When Cu3BaSi [P4/nmm] is calculated with r2SCAN+SOC, the theoretical VBM–CBM gap is 0.00 eV.